Computed values

Within r2SCAN+rVV10, Hg3CdS4 (I-42m) is found to have an electric field gradient (EFG) Vzz at cadmium nuclei of 0.019 ×10²¹ V/m², an EFG asymmetry parameter η at the Cd site of 0.00, an electric field gradient (EFG) Vzz at sulfur nuclei of -2.52 ×10²¹ V/m², an EFG asymmetry parameter η at the S site of 0.01, an absolute value of eQV_zz/h at the sulfur nucleus of 4.23 MHz and a S NQR frequency ν_NQR (highest line) of 2.12 MHz.
Ga7 Mg2 Zn2 (C2/m) was studied in DFT (r2SCAN), where its electric field gradient (EFG) Vzz at magnesium nuclei equals 0.69 ×10²¹ V/m², its EFG asymmetry parameter η at the Mg site equals 0.94, its absolute value of eQV_zz/h at the magnesium nucleus equals 3.32 MHz, its Mg NQR frequency ν_NQR (highest line) equals 0.888 MHz, its electric field gradient (EFG) Vzz at zinc nuclei equals 2.06 ×10²¹ V/m² and its EFG asymmetry parameter η at the Zn site equals 0.27.